Simulation summary

HSE06 predicts that cubic barium zirconium ruthenium oxide (Ba2ZrRuO6) (Fm-3m) has a net spin moment of 0.20 μ_B/atom. PBEsol predicts that tetragonal manganese platinum oxide (Mn3PtO) (P-4m2) (+1.6% [110] uniaxial strain, lateral dimensions fixed) has a net spin moment of 0.00 μ_B/atom. LDA gives Sr2NiWO6 (P4/mcc) (remark: not the ground state) a net spin moment of 0.10 μ_B/atom. revPBE predicts that hexagonal cobalt monoselenide (P6_3/mmc) (constrained to the TiSe lattice) has a net spin moment of 0.76 μ_B/atom.